## CaMgIn3 (I-4m2)
r2SCAN results
nearest neighbours (In–In): 2.76 Å
nearest neighbours (Mg–In): 2.91 Å
nearest neighbours (Ca–In): 3.52 Å

## GaTi4Sb (#124)
r2SCAN results
nearest neighbours (Ti–Ti): 2.65 Å
nearest neighbours (Ti–Ga): 2.69 Å
nearest neighbours (Sb–Sb): 2.72 Å

## C6H16Ag2Br4N2 (#14)
r2SCAN+rVV10 results
nearest neighbours (N–H): 1.03 Å
nearest neighbours (C–H): 1.09 Å
nearest neighbours (H–Br): 2.33 Å
nearest neighbours (Ag–Br): 2.68 Å

## Tl4VCl6 (P4/mnc)
r2SCAN+U+rVV10 results
nearest neighbours (V–Cl): 2.49 Å
nearest neighbours (Tl–Cl): 3.08 Å

## Cs2AuHI6 (I4/mmm)
r2SCAN+rVV10 results
nearest neighbours (H–I): 1.92 Å
nearest neighbours (Au–I): 2.65 Å
nearest neighbours (Cs–I): 4.07 Å

## NpBi2PbO8 (#65)
r2SCAN results
nearest neighbours (Np–O): 2.00 Å
nearest neighbours (Bi–O): 2.21 Å
nearest neighbours (Pb–O): 2.34 Å

## Y4IrSe3 (Cmmm)
r2SCAN results
nearest neighbours (Y–Ir): 2.74 Å
nearest neighbours (Y–Se): 2.91 Å

## HgPbK2I6 (#1)
r2SCAN+rVV10 results
nearest neighbours (Hg–I): 2.83 Å
nearest neighbours (Pb–I): 3.00 Å
nearest neighbours (K–I): 3.43 Å